DFT results

PBE+U gives AgMnOF$_{3}$ [P2$_{1}$, no. 4] a largest spin moment on one atom of 3.480 μB.
HSE03 gives M'-type dysprosium tantalate a largest spin moment on one atom of 4.941 μB.
rSCAN gives CdMnTe2 [Cm] (+0.75% shear strain between [100] and [010]) a largest spin moment on one atom of 4.213 μB.
PBE predicts that Co$_{20}$Zn$_{3}$C$_{6}$ [Fm$\bar{3}$m, no. 225] has a largest spin moment on one atom of 1.240 μB.
PBE predicts that HgMnS2 [Cm] has a largest spin moment on one atom of 3.981 μB.
PBEsol gives MgCuZn$_{4}$O$_{6}$ [P3m1, no. 156] a largest spin moment on one atom of 0.022 μB.
PBE predicts that VMoSTe$_{3}$ [P3m1, no. 156] has a largest spin moment on one atom of 1.280 μB.
PBE gives sodium cobalt oxide [Pmmn, no. 59] a largest spin moment on one atom of 1.595 μB.